{"formula": "the gas-phase insertion ZrCl4 + GeH2 → Zr(GeH2Cl)Cl3", "xc": "ωB97X-D3(BJ)", "remark": "the bond is only partly broken in the product", "Zr-Cl distance (broken bond, in the product) [Å]": 2.59, "Zr-Cl Mayer bond order (broken bond, in the product)": 0.53, "Zr-Ge distance (new bond in the product) [Å]": 2.68, "Zr-Ge Mayer bond order (new bond in the product)": 0.75, "Ge-Cl distance (new bond in the product) [Å]": 2.33, "Ge-Cl Mayer bond order (new bond in the product)": 0.67}